Calculated properties

Q: What does AMSET in r2SCAN with spin-orbit coupling give for orthorhombic Sb3AsS6 [Pmc21] (temperature: 300, carriers: electrons, doping: 19)?
A: The μe (AMSET, 300 K) is 31 cm2/V·s, the Seebeck coefficient calculated with AMSET at 300 K and an electron concentration of 10¹⁹ cm⁻³ is -224 μV/K and the (S²σ)_max (n-type, T = 300 K, AMSET) is 6.0 μW/(cm K²).

Q: What does r2SCAN+rVV10 give for monoclinic KTlZrS3 [P21/m]?
A: The magnetic moment is 0.0 μB per atom.

Q: What does HSE give for rhombohedral Sn4GeTe4Se [R3m]?
A: The theoretical min. direct gap is 0.45 eV and the theoretical band gap with SOC is 0.18 eV.

Task: estimate the the study of a defect (r2SCAN, against HSE06's band edges) result for the Cl_i defect in bixbyite In2O3.
Answer: defect formation enthalpy at mid-gap EF under the growth conditions most favourable to the defect 4.62 eV and midgap interstitial formation energy E_form relative to the elemental phase 3.42 eV

Q: What does HSE give for orthorhombic Rb2CrO4 [Pnma]?
A: The theoretical E_gap is 4.6 eV.

Q: What does r²SCAN give for monoclinic RbBiSiS4 [P21/c]?
A: The electron effective mass for density of states calculations is 0.97 m_e, the hole density-of-states effective mass is 5.33 m_e, the minimum energy separation to the next conduction band for states near the CBM is 0.00 eV, the effective electron mass mn* in the direction of lowest mass is 0.44 m_e, the maximum directional electron effective mass is 4.24 m_e and the splitting between the spin-up and spin-down conduction band minima is 0.00 eV.

Q: What does r2SCAN+rVV10 give for tetragonal SrLa5Te8 [I-4]?
A: The elongation of the Wulff polyhedron is 1, the degree of flatness of the equilibrium particle shape is 1.01, the weighted surface energy of the Wulff shape is 0.66 J/m², the formation energy of a 5 nm nanoparticle is -1.733 eV atom⁻¹, the particle sphericity from the Wulff construction is 0.97 and the area fraction of {001} facets in the Wulff shape is 4.5 %.

Task: estimate the band alignment in G0W0 (on r2SCAN's bands) result for rhombohedral RbTbSe2(10-14) surface [R-3m] (remark: 4f levels left out).
Answer: IP (G0W0, most stable surface) 5.83 eV and depth of the G0W0 quasiparticle conduction band edge below the vacuum level 2.32 eV